N vacancy near the SiO₂/polar-GaN interfaces, 5.9 Å into the GaN from interface 2, the N face, (000-1), of GaN against SiO2, at a site bonded to 4 Ga by r²SCAN (remark: one site in one model; one charge is only metastable; the same calculation in HSE06 missed its lab check) → Et − Ev (+2/+1), GaN -0.06 eV, Et − Ev (0/-1), GaN 2.44 eV